First-principles data

When SrPdAu4 (P-6m2) is calculated with PBEsol, the E_form is -0.48 eV atom⁻¹.
We ran MS-B86bl on WB (Cmcm) (on the lattice of CrB) and found that its density of states within about 0.2 eV of the Fermi energy is 0.291 states/eV per atom and its mean magnitude of the group velocity on the Fermi surface is 8.636 10⁵ m/s.